DFT results

* monoclinic Ta2Lu3Y3O14 (C2, monoclinic): r2SCAN electron effective mass m* 1.21 m₀
* CsRbAg6Se4 (Cm): SevenNet-l3i5 (machine-learned potential) volume 26.8 Å³ per atom
* orthorhombic CoFe3Y2Ge4 (C222, orthorhombic): vdW-DF2 net magnetization 0.00 Bohr magnetons per atom
* NiAs-type VS (P63/mmc): PBEsol+DMFT maximum long-time d-shell magnetic moment in the paramagnetic phase 0.499 Bohr magnetons, largest instantaneous d-shell magnetic moment 1.972 Bohr magnetons, m*/m_band 1.531